Calculated properties

[r²SCAN] CHf2Ta (space group C2, No. 5): volume = 16.7 Å³/atom